First-principles data

Ba2Rh3Pb [R-3m] / r2SCAN / formation energy: -0.30 eV/atom
U3BC3 [P4/nmm] / r2SCAN / formation energy: -0.35 eV/atom
Li3Ni3MnO8 [C2/m] / r2SCAN+U / formation energy: -1.57 eV/atom
InGaTe2I2 [P3m1] / r2SCAN+rVV10 / formation energy: -0.48 eV/atom
Sc3Se2Br5 [C2/m] / rev-vdW-DF2 / formation energy: -1.70 eV/atom
Ta2Ni6B7 (tantalum nickel boride) [P-3] / PBE / formation energy: -0.39 eV/atom
boron subarsenide (B6As) / r2SCAN+rVV10 / formation energy: -0.21 eV/atom
Ba2MnNbO6 [I4/mmm] / r2SCAN+rVV10 / formation energy: -3.03 eV/atom
RbAuS2 [Pmmm] / r2SCAN / formation energy: -0.68 eV/atom
PtPoO4 [P21/c] / r2SCAN+rVV10 / formation energy: -0.89 eV/atom
VOF [Pmn21] / r2SCAN / formation energy: -2.97 eV/atom
Pb2Mn7O9 [Amm2] / r2SCAN+U / formation energy: -1.79 eV/atom